* diffusion of the pair of substitutional Zn and a vacancy on Si sites along the (211) twin boundary in C11b MoSi2: RPBE (remark: not checked against measurements; may be too low, as the bulk's cell is small) segregation energy relative to the same defect in bulk MoSi$_2$ (negative = favourable) -2.10 eV
* diffusion of the pair of substitutional S and a vacancy on Si sites along the coincidence interface of tetragonal MoSi2(110) with two sheets of graphene, lattice-matched at 4:13 surface cells with a 13.9° twist, mismatch strain of 2.1% and 1.8% taken up by graphene: r²SCAN+rVV10 (remark: the same calculation in r2SCAN missed its lab check; an idealized interface; may be too low, as the bulk's cell is small) segregation energy relative to the same defect in bulk MoSi$_2$ (negative = favourable) -2.19 eV